First-principles data

PBEsol+DMFT run on MgCo6P4 [P-6m2], C substituting for P (9-fold site), 1 in 12 finished: largest screened d-shell local moment in the paramagnetic phase = 0.156 μB, instantaneous d-shell moment (maximum over sites) = 1.386 μB